Task: estimate the r²SCAN on HSE06 geometries result for Hf_Al-Ca_Al in sapphire (aluminum(III) oxide) (charge +1, spin 1/2, about C1 symmetry, nucleus: O with 4 Al at 1.87 to 2.18 Å and 1 O at 2.12 Å, with the most spin) (remark: in a test radical the isotropic part was over 25% off the all-electron value).
Answer: isotropic ¹⁷O hyperfine coupling a -78.6 MHz and axial ¹⁷O hyperfine coupling b (A∥ = a + 2b) -73.2 MHz

Q: What does PBEsol on HSE06 geometries give for Sr_Zr-Cl_O in monoclinic zirconium(IV) oxide (charge -2, spin 1/2, on the O site with 3 Zr at a mean 2.09 Å, about C1 symmetry, nucleus: O with 4 Zr at 2.14 to 2.30 Å, 3.75 Å from the atom with the most spin)?
A: The isotropic ¹⁷O hyperfine coupling a is -0.05 MHz, the axial ¹⁷O hyperfine coupling b (A∥ = a + 2b) is -2.42 MHz, the quadrupole coupling eQVzz/h of ¹⁷O is -0.40 MHz and the net spin on the atom (in its Voronoi cell) is 0.023 electrons.